{"formula": "α-PbO2-type titania", "case": "(010) face, terminated by 2 O, with Ti beneath", "xc": "DFT-r2SCAN", "half the trace of the surface stress tensor (tensile positive) [N/m]": 2.0}
{"formula": "V4Si2C", "sg": "Pbam", "case": "(100) face, V-terminated, with V and Si beneath", "xc": "DFT-r2SCAN", "half the trace of the surface stress tensor (tensile positive) [N/m]": 1.3}